Calculated properties

| Formula | Space group | Method | Volume [Å³/atom] |
|---|---|---|---|
| Ti2CrGa2 | P4/mbm | r²SCAN | 15.9 |